Simulation summary

crystal	symmetry	theory	result	observed
cobalt(II) bromide (CoBr2)	P-3m1	r2SCAN+U+rVV10 shifted to the HSE06 gap	long-wavelength index of refraction 2.03; electronic contribution to the dielectric constant 4.13; n at 589 nm 2.09; double refraction at long wavelengths 0.063; birefringence at a wavelength of 589 nm 0.070; Abbe number 23	-
C26H40P2	P-1	r2SCAN+rVV10 shifted to the HSE06 gap	long-wavelength index of refraction 1.72; electronic contribution to the dielectric constant 2.96; n at 589 nm 1.76; double refraction at long wavelengths 0.174; birefringence at a wavelength of 589 nm 0.199; Abbe number 29	-
AlTi4Se4S4	F-43m	r2SCAN shifted to the HSE06 gap	long-wavelength index of refraction 3.23; electronic contribution to the dielectric constant 10.4; n at 589 nm 3.01; optical absorption edge at 1 μm⁻¹ (direct transitions only) 1.32 eV; calculated offset of the absorption onset above the band gap 0.24 eV; optical absorption edge at 10 μm⁻¹ (direct transitions only) 1.41 eV	-
CaTi2O4	Pnma	r2SCAN+U shifted to the HSE06 gap	long-wavelength index of refraction 2.15; electronic contribution to the dielectric constant 4.62; n at 589 nm 2.27; double refraction at long wavelengths 0.074; birefringence at a wavelength of 589 nm 0.134; optical absorption edge at 1 μm⁻¹ (direct transitions only) 2.31 eV	-
Li4AlOsO6	C2	r2SCAN shifted to the HSE06 gap	long-wavelength index of refraction 2.02; electronic contribution to the dielectric constant 4.09; n at 589 nm 2.10; double refraction at long wavelengths 0.136; birefringence at a wavelength of 589 nm 0.186; Abbe number 12	-
sarcopside-type magnesium phosphate	-	r2SCAN shifted to the HSE06 gap	long-wavelength index of refraction 1.61; electronic contribution to the dielectric constant 2.59; n at 589 nm 1.62; double refraction at long wavelengths 0.023; birefringence at a wavelength of 589 nm 0.023; Abbe number 86	refractive index 1.559 (farringtonite, at 589 nm, greatest principal value)
Cs4PdP2S8	P-1	r2SCAN+rVV10 shifted to the HSE06 gap	long-wavelength index of refraction 2.04; electronic contribution to the dielectric constant 4.15; n at 589 nm 2.12; double refraction at long wavelengths 0.201; birefringence at a wavelength of 589 nm 0.254; Abbe number 16	-
BaSrBiSbO6	P-1	r2SCAN shifted to the HSE06 gap	long-wavelength index of refraction 2.13; electronic contribution to the dielectric constant 4.53; n at 589 nm 2.21; double refraction at long wavelengths 0.026; birefringence at a wavelength of 589 nm 0.030; Abbe number 19	-
Li3Ce2AgS6	C2/m	r2SCAN shifted to the HSE06 gap	long-wavelength index of refraction 2.86; electronic contribution to the dielectric constant 8.20; n at 589 nm 2.33; double refraction at long wavelengths 0.408; birefringence at a wavelength of 589 nm 0.751; optical absorption edge at 1 μm⁻¹ (direct transitions only) 1.26 eV	-
AgMnH2Cl8	C2/m	r2SCAN+U+rVV10 shifted to the HSE06 gap	long-wavelength index of refraction 2.38; electronic contribution to the dielectric constant 5.67; n at 589 nm 1.73; double refraction at long wavelengths 0.846; birefringence at a wavelength of 589 nm 1.522; optical absorption edge at 1 μm⁻¹ (direct transitions only) 1.60 eV	-
FrGaH3	C2/m	r2SCAN shifted to the HSE06 gap	long-wavelength index of refraction 1.84; electronic contribution to the dielectric constant 3.40; n at 589 nm 1.90; double refraction at long wavelengths 0.103; birefringence at a wavelength of 589 nm 0.132; Abbe number 19	-
K2SrNb6Cl18	R-3	r2SCAN shifted to the HSE06 gap	long-wavelength index of refraction 2.44; electronic contribution to the dielectric constant 5.97; n at 589 nm 1.98; double refraction at long wavelengths 0.015; birefringence at a wavelength of 589 nm 0.112; optical absorption edge at 1 μm⁻¹ (direct transitions only) 1.56 eV	-